| Formula | Symmetry | Case | Functional | Remark | Magnetic moment magnitude averaged over atoms [μB] | Maximum magnitude of the on-site magnetic moment [μB] |
|---|---|---|---|---|---|---|
| dicobalt silicide (Co$_{2}$Si) | Pnma | random distribution of Co on the Si sublattice, 3.1 per 100 lattice sites, i.e. 9% of the Si sublattice, ferromagnetic initialization | r2SCAN on PBEsol geometries | any ferromagnetism of this host is weak, and may not be real; this functional tends to overestimate metals' moments | 0.70 | 2.04 |
| titanium disilicide (TiSi$_{2}$) | Fddd | random distribution of Cr on the Ti sublattice, 11.9 per 100 lattice sites, i.e. 36% of the Ti sublattice, ferromagnetic initialization | GGA-PBEsol | - | 0.00 | 0.06 |